Calculated properties

r2SCAN+rVV10 gives the Mo(110)/wz-Al0.67Sc0.33N(0001)/Mo(110) heterostructure under short-circuit conditions (8 cation planes thick, ordered alloy with zigzag chains of the rarer cation, bcc Mo strained to fit the film, abrupt single-domain model, with 1/3 N removed and 1/3 O added for each outermost cation at its top interface, polarized toward the top interface, at the interface that the polarization points toward) (remark: not checked against measurements) a maximum O–cation rumpling at the film's termination (positive for O outward) of -0.76 Å.
r2SCAN+rVV10 predicts that a short-circuited Rh(111)/Hf0.5Zr0.5O2(111)/Rh(111) capacitor with the film in the ferroelectric Pca2_1 phase (6 cation planes thick, ordered alloy, fcc Rh strained to fit the film, abrupt single-domain model, polarization counted from cubic fluorite, with 1/2 O added and 1/2 H added for each outermost cation at its top interface, polarized away from the top interface, at the interface that the polarization points away from) (remark: not checked against measurements) has a maximum O–cation rumpling at the film's termination (positive for O outward) of 2.23 Å.
r2SCAN+rVV10 gives a ferroelectric Pca2_1 Hf0.5Zr0.5O2(001) film sandwiched between Ta-terminated TaN(111) electrodes under short-circuit conditions (8 cation planes thick, ordered alloy, rock-salt TaN strained to fit the film, abrupt single-domain model, polarization counted from cubic fluorite, with 1/2 F added for each outermost cation at its top interface, polarized away from the top interface, at the interface that the polarization points away from) (remark: not checked against measurements; an electrode reconstructed; the film reconstructed here) a maximum O–cation rumpling at the film's termination (positive for O outward) of 1.72 Å.